compound & system & method & remark & result \\
\hline
interstitial O near the interface of amorphous HfO2 on amorphous Al2O3 & 1.9 Å into the amorphous Al2O3 from interface 1, bonded to 1 Al + 2 Hf at charge +2, bonded to 2 Al + 1 Hf at charge -2 & TASK & one site in one model; the defect moves or rebonds away from this site; not converged with the cell's size; its depth differs with its charge; the same calculation in HSE06 missed its lab check & E(0/-2) − E$_{V}$, with E$_{V}$ of amorphous HfO$_{2}$ 1.58 eV \\
defect complex of an oxygen vacancy and an added hydrogen atom near the a-HfO$_{2}$/a-SiO$_{2}$ heterointerface & at a depth of 1.5 Å in amorphous SiO$_{2}$ from interface 1 & HSE06 hybrid DFT & one site in one model; the defect moves or rebonds away from this site; includes a wider rearrangement of the stack; this method missed its lab check & E(+1/-1) − E$_{V}$, with E$_{V}$ of amorphous HfO$_{2}$ 4.08 eV \\